Simulation summary

O at an interstitial site in a-InGaZnO₄, at a site where it rests at charge 0 as a peroxide ion, with O bonded to Ga at 2.04 Å, Zn at 2.16 Å, In at 2.27 Å, and O bonded to Ga at 2.06 Å, Ga at 2.15 Å, In at 2.42 Å by HISS (remark: a learned potential made the glass; not checked against measurements, and a related check on crystals missed; one site in one model) -> charge-state transition level (0/2-) under the CBM 1.31 eV, charge-state transition level (0/2-) referenced to the VBM 2.18 eV
an O vacancy in amorphous In-Ga oxide (In:Ga = 1:5), 180-atom sample no. 7 by HSE06 (relaxed in HSE06) (remark: a learned potential made the glass; not checked against measurements; the RPA puts such levels lower in energy) -> E_CBM − ε(+2/0), each charge state in its own ground-state site 0.05 eV
N on O's site in amorphous In-Ga-Zn oxide (In:Ga:Zn = 1:4:1), at an O site originally bonded to Ga at 1.85 Å, Ga at 1.91 Å, Ga at 2.01 Å by r2SCAN (remark: a learned potential made the glass; not checked against measurements, and a related check on crystals missed; a single hole may be bound too weakly; one site in one model) -> donor ionization energy (+/0) 0.36 eV, charge-state transition level (0/-) under the CBM 0.54 eV, charge-state transition level (+/0) referenced to the VBM 1.19 eV, acceptor ionization energy (0/-) 1.01 eV
interstitial H in amorphous In-Ga-Zn-O with an In:Ga:Zn atomic ratio of 1:3:2, 168-atom sample no. 1 by HSE06 (relaxed in HSE06) (remark: a learned potential made the glass; not checked against measurements; the RPA puts such levels lower in energy) -> level depth EC − ε(+1/-1) with each charge at its own most stable site (charge -1 limited to the hydride form) -0.54 eV, E_CBM − ε(+1/-1), each charge state in its own ground-state site -0.33 eV
Cl_O defect in a-In-Ga-O (In/Ga = 1/1), mean over sites by r2SCAN (remark: a learned potential made the glass; not checked against measurements; some of its traps are shallow in r2SCAN, and may ionise in a larger cell) -> charge-state transition level (+/-) under the CBM -0.92 eV
N_O defect in a-In-Zn-O (In/Zn = 5/1), at an O site originally bonded to In at 2.04 Å, In at 2.07 Å, In at 2.11 Å by HSE06 (remark: a learned potential made the glass; not checked against measurements, and a related check on crystals missed; a single hole may be bound too weakly; one site in one model) -> donor ionization energy (+/0) -0.10 eV, charge-state transition level (0/-) under the CBM -0.13 eV, charge-state transition level (+/0) referenced to the VBM 1.94 eV, acceptor ionization energy (0/-) 1.98 eV
interstitial O in non-crystalline In-Ga oxide of metal ratio In:Ga = 3:1, at a site where it rests at charge 0 as a peroxide ion, with O bonded to In at 2.18 Å, In at 2.20 Å, In at 2.37 Å, and O bonded to Ga at 2.14 Å, In at 2.19 Å by DD-PBE0 (remark: a learned potential made the glass; not checked against measurements, and a related check on crystals missed; a single hole may be bound too weakly; one site in one model) -> charge-state transition level (0/-) under the CBM 0.02 eV, charge-state transition level (-/2-) under the CBM 1.60 eV, acceptor ionization energy (0/-) 3.00 eV, charge-state transition level (-/2-) referenced to the VBM 1.42 eV
oxygen vacancy in amorphous indium–zinc oxide (In:Zn atomic ratio 1:3), mean over 10 sites with 1 In + 3 Zn around the O site by HSE06 (remark: a learned potential made the glass; not checked against measurements; the RPA puts such levels lower in energy; leaves out sites that trap nothing; some of its traps are shallow in r2SCAN, and may ionise in a larger cell) -> depth of the +2/0 charge-transition level below the conduction-band minimum, same site for both charge states -0.16 eV
interstitial H in amorphous In-Ga-Zn-O with an In:Ga:Zn atomic ratio of 4:1:1, 174-atom sample no. 7 by HSE06 (remark: a learned potential made the glass; not checked against measurements; the RPA puts such levels lower in energy; corrected for the glass's own relaxation) -> level depth EC − ε(+1/-1) with each charge at its own most stable site (charge -1 limited to the hydride form) -0.93 eV, E_CBM − ε(+1/-1), each charge state in its own ground-state site -0.80 eV
interstitial O in non-crystalline In-Ga oxide of metal ratio In:Ga = 2:1, at a site where it rests at charge 0 as a peroxide ion, with O bonded to In at 2.18 Å, In at 2.23 Å, In at 2.26 Å, and O bonded to In at 2.17 Å, In at 2.43 Å, In at 2.56 Å by HSE06 (relaxed in HSE06) (remark: a learned potential made the glass; not checked against measurements, and a related check on crystals missed; the RPA puts such levels lower in energy; one site in one model) -> charge-state transition level (0/2-) under the CBM 0.80 eV
an O vacancy in amorphous In-Ga-Zn oxide (In:Ga:Zn = 5:1:3), 168-atom sample no. 6 by r2SCAN (remark: a learned potential made the glass; not checked against measurements; the RPA puts such levels lower in energy) -> E_CBM − ε(+2/0), each charge state in its own ground-state site -0.69 eV
N_O defect in a-In-Zn-O (In/Zn = 1/5), at an O site originally bonded to Zn at 1.96 Å, Zn at 1.98 Å, Zn at 2.00 Å, In at 2.23 Å by HSE06 (remark: a learned potential made the glass; not checked against measurements, and a related check on crystals missed; a single hole may be bound too weakly; one site in one model) -> donor ionization energy (+/0) 0.93 eV, charge-state transition level (0/-) under the CBM 0.57 eV, charge-state transition level (+/0) referenced to the VBM 1.03 eV, acceptor ionization energy (0/-) 1.38 eV
O at an interstitial site in a-Ga₂O₃, at a site where it rests at charge 0 as a peroxide ion, with O bonded to Ga at 1.93 Å, Ga at 1.95 Å, and O bonded to Ga at 1.93 Å by HSE06 (relaxed in HSE06) (remark: a learned potential made the glass; not checked against measurements, and a related check on crystals missed; one site in one model) -> charge-state transition level (0/-) under the CBM 1.05 eV, charge-state transition level (-/2-) under the CBM 1.47 eV, charge-state transition level (0/2-) referenced to the VBM 2.43 eV, acceptor ionization energy (0/-) 2.64 eV, charge-state transition level (-/2-) referenced to the VBM 2.22 eV
N on O's site in amorphous Ga-Zn oxide (Ga:Zn = 5:1), at an O site originally bonded to Ga at 1.82 Å, Ga at 1.84 Å, Ga at 1.95 Å by DD-PBE0 (remark: a learned potential made the glass; not checked against measurements, and a related check on crystals missed; one site in one model; may include the glass's own relaxation; includes a lasting rearrangement of the glass) -> charge-state transition level (+/-) under the CBM 1.38 eV, charge-state transition level (+/-) referenced to the VBM 3.28 eV
interstitial H in amorphous In-Ga-Zn-O with an In:Ga:Zn atomic ratio of 4:2:3, mean over samples by HISS (remark: a learned potential made the glass; not checked against measurements) -> level depth EC − ε(+1/-1) with each charge at its own most stable site (charge -1 limited to the hydride form) -0.60 eV
F_O defect in a-In-Zn-O (In/Zn = 1/1), at an O site originally bonded to In at 2.08 Å, In at 2.12 Å, In at 2.15 Å by HISS (remark: a learned potential made the glass; not checked against measurements; one site in one model; may include the glass's own relaxation) -> charge-state transition level (+/-) under the CBM -0.31 eV